Simulation summary

According to DFT-r2SCAN, monoclinic copper germanium sulfide [Cc, monoclinic] (ε_biax = -3% in the (100) plane) (remark: doubtful: two programs disagree under PBEsol) has a strain-induced change in total energy of 18.45 meV per atom.

According to B3PW91, C6H8N10O10 [P-1, triclinic] (ε_biax = +1.6% in the (010) plane) has a calculated smallest direct gap of 3.992 eV.

At the PET-OMAD-S (machine-learned potential) level, Li2Ba2AsBi [Ama2, orthorhombic] shows an E_form of -0.91 eV/atom.

According to DFT-r2SCAN, ordered AlP0.125As0.625Sb0.25 [R3m, rhombohedral] (ε_biax = +0.5% in the (11-20) plane) (remark: doubtful) has an average electron effective mass of 0.35 m_0.